According to r²SCAN, the Mn-Cu-Al compound Mn9Cu2Al5 (#139) has a calculated energy gap of 0.0 eV.
At the r²SCAN level, LiPrPtSn (P63mc) shows a crystal density of 8.82 g/cm^3, a signed distance to the hull of all other phases (positive above) of 64 meV atom⁻¹ and a density of states at the Fermi level of 0.48 per eV per atom.
According to r²SCAN, Hg2Pd3TiSe6 (mercury palladium titanium selenide) (#164) has a crystal density of 8.03 g/cm^3, a signed distance to the hull of all other phases (positive above) of 11 meV atom⁻¹, a cohesive energy of 3.33 eV atom⁻¹ and a density of states at the Fermi level of 0.11 per eV per atom.
At the r²SCAN level, Mn3Sb2As (#63) shows a net spin moment of 1.9 μ_B/atom.
At the LDA against the same structure level, ZnAl2Se4 (zinc aluminum selenide) (#38) (compare: structure) shows a LDA energy above the lower-energy polymorph in the trial report of 43 meV atom⁻¹.
At the r2SCAN linear response, Monte Carlo level, K2CuPtO4 (potassium copper platinum oxide) (#65) shows a linear-response Néel temperature T_N of 165 K.
At the RPBE level, (S4)(PF6)2 (#12) (compare: mixture) shows a RPBE equilibrium volume of 21.34 Å^3/atom and a ΔE_f (RPBE) of -1.839 eV atom⁻¹.
At the r²SCAN level, BaC6 (R-3m) shows a volume per atom of 12 Å^3/atom.
According to r²SCAN, Sr2MnGe2 (strontium manganese germanide) (#63) has a net spin moment of 0.0 μ_B/atom.
According to PBE, LiGaSi (lithium gallium silicide) (#216) has an E_f of -0.2 eV atom⁻¹.
According to PBE, Mg2Hf3Zr2O12 (P-1) has a net spin moment of 0.0 μ_B/atom.
At the r2SCAN+U level, NiFe2TiO6 (nickel iron titanium oxide) (#146) shows a crystal density of 5.15 g/cm^3 and a signed distance to the hull of all other phases (positive above) of 28 meV atom⁻¹.